First-principles data

With HSE06, we obtain for the (11-20) surface of Al2NP [R3m] (5.2 Å film) a calculated band gap of 1.7 eV.
Calculations on an isolated sheet of PbAs<sub>2</sub>Se<sub>2</sub>Te<sub>2</sub> [R-3m] (1L) with LDA yield an electron affinity of 4.8 eV.
Calculations on cadmium replacing gallium (Cd<sub>Ga</sub>) in indium copper gallium oxide InCuGa<sub>2</sub>O<sub>4</sub> [P-6m2] (on 1 of 8 sublattice sites) with PBEsol (remark: doubtful) yield a net spin moment of the cell of 0.249 μB and a largest spin moment on one atom of 0.073 μB.
With MACE-MPA-0 (machine-learned potential), we obtain for RuHfCaSrO<sub>6</sub> [I-4] a formation energy of -2.7 eV per atom.
With PBE, we obtain for carbon replacing nitrogen (C<sub>N</sub>) in Ga<sub>2</sub>NAs [R3m] (on 1 of 7 sublattice sites) (remark: doubtful: it includes the strain energy of another functional's geometry) a substitution energy of 1.2 eV.
With PBEsol, we obtain for a neutral N interstitial in Na3BN2 [P21/c] (24-atom cell) a net spin moment of the cell of 1 μB and a largest spin moment on one atom of 0.332 μB.
With PET-OMAD-S (machine-learned potential), we obtain for the (11-20) face of nickeline (nickel arsenide) [P6<sub>3</sub>/mmc] (5.4 Å thick layer) a surface energy of 1.2 J/m².
Calculations on ordered In<sub>0.6</sub>Al<sub>0.4</sub>P<sub>0.6</sub>As<sub>0.4</sub> [Cm] with PET-MAD-S 1.6 (machine-learned potential) yield a transverse speed of sound in a polycrystal of 2.796 km/s and an elastic Debye temperature of 319.4 K.
With PBE+D3(BJ), we obtain for germanium replacing indium (Ge<sub>In</sub>) in ordered In<sub>0.25</sub>Ga<sub>0.75</sub>Se<sub>0.5</sub>S<sub>0.5</sub> [P3m1] (on 1 of 4 sublattice sites) a substitution energy of 1.4 eV.
Calculations on silver replacing platinum (Ag<sub>Pt</sub>) (next to 4 Fe and 8 Ni) in Fe<sub>4</sub>Pt<sub>5</sub>Ni<sub>7</sub> intermetallic [P-4m2] (20% Ag-doped) with PBEsol yield a density of states within about 0.4 eV of the Fermi level of 0.933 states/eV per atom, a spin polarisation near the Fermi level of -54.71 %, a net spin moment of the cell of 18.19 μB and a largest spin moment on one atom of 3.033 μB.
Calculations on the (010) face of Si<sub>3</sub>GeSn<sub>2</sub> [Imm2] (film thickness: 8.3 Å, termination: H) with PW91 yield an electron affinity of 3.6 eV.
Calculations on gallium replacing germanium (Ga<sub>Ge</sub>) in a sheet of germanium monotelluride (25% Ga-doped) with PBEsol (remark: doubtful) yield a work function of 4.3 eV.
Calculations on FeCoPtNi intermetallic [Pm] with r2SCAN (remark: doubtful: it includes the strain energy of another functional's geometry) yield a formation energy of -0.1 eV per atom.
With r2SCAN, we obtain for zirconium replacing tantalum (Zr<sub>Ta</sub>) (6-fold site) in tantalum niobium nitride Ta<sub>2</sub>NbN<sub>3</sub> [P-62c] (on 1 of 12 sublattice sites) a substitution energy of -1.3 eV.
Calculations on the neutral chromium vacancy (V<sub>Cr</sub>) in calcium chromium fluoride CaCrF<sub>4</sub> [I4/mcm] (supercell of 24 atoms) with PBEsol (remark: doubtful) yield a calculated widest gap near the Fermi level of 0.623 eV.
Calculations on diamond cubic tin with LDA (remark: doubtful) yield a density of states within about 0.2 eV of the Fermi level of 0.080 states/eV per atom.